Calculated properties

GaV2C (R3m, #160), (11-20)-oriented surface, 5.8 Å thick by r²SCAN → work function 3.75 eV
V2PtTe6, neutral tellurium vacancy (Vac_Te) (next to 1 Pt and 2 V) in a sheet, 27-atom supercell by r²SCAN → work function 4.92 eV
cerium monoxide (Fm-3m, #225), (001)-oriented surface, 12.3 Å thick by HSE → work function 2.09 eV
Pd3Ca2 (P4/mbm, #127), (100)-oriented surface, 10.5 Å thick by GGA-PBEsol → work function 3.15 eV
CoMnGe (P6_3/mmc, #194), (10-10)-oriented surface, 7.0 Å thick by LDA → work function 4.87 eV
ZnCu5Au4, (100)-oriented film, slab thickness of about 13 Å, indexed in the ordered cell, Au atoms nearest the surface replaced with Ag by GGA-PBEsol → work function 4.43 eV
RhNiCu4 (P4/mmm), (110) surface, 7.3 Å film by r²SCAN → work function 4.79 eV
RuYSi (P4/nmm, #129), (100)-oriented surface, 6.2 Å thick by HISS → work function 3.79 eV
Nb2CSb (R-3m, #166), (11-20)-oriented surface, 9.8 Å thick by HSE → work function 4.02 eV
Y3AuZn2 (P-3m1), (10-10) surface, 13.0 Å film by r²SCAN → work function 3.44 eV
ZrIr4Sn6 (I-42m), (001) surface, 4.8 Å film by GGA-PBEsol → work function 4.62 eV
SnNi2Nb, (110)-oriented film, slab thickness of about 11 Å by GGA-PBEsol → work function 4.62 eV
PdRhScMg, (110)-oriented film, slab thickness of about 11 Å by HISS → work function 4.04 eV
Ni4Rh (I4/m, #87), (100)-oriented surface, 8.4 Å thick by r²SCAN+rVV10 → work function 4.74 eV
V2Ti2C3 (C2/m, #12), (010)-oriented surface, 7.5 Å thick by LDA → work function 3.68 eV
Cu5PtSc6 (Cmmm, #65), (010)-oriented surface, 20.5 Å thick by r²SCAN+SOC → work function 3.56 eV
NaLi2CrO4 (I-42m), (100) surface, 10.0 Å film by GGA-PBEsol → work function 4.13 eV
MgHf2In3 (P4/mmm), (110) surface, 6.6 Å film by LDA → work function 4.20 eV
Ta4WMo (P4/mmm), (110) surface, 9.1 Å film by N12 → work function 4.41 eV
Fe8Si (I4/mmm), (100) surface, 10.9 Å film by rMS-RPBEl (remark: doubtful) → work function 3.83 eV
TiZnBi, (001) film, about 14 Å thick ({001} on the underlying tetragonal axes), with Sn for the outermost Bi by SOGGA → work function 4.23 eV
CuRhCa3 (Pmmn, #59), (100)-oriented surface, 12.6 Å thick by r²SCAN+SOC → work function 2.98 eV
Sb4Se3Te3, neutral antimony vacancy (V_Sb) (site 2 of 4) in a sheet, 20-atom supercell by GGA-PBEsol (remark: doubtful) → work function 4.53 eV
Fe4Pt4Ni (I4/mmm), (100) surface, 12.1 Å film by r²SCAN → work function 4.70 eV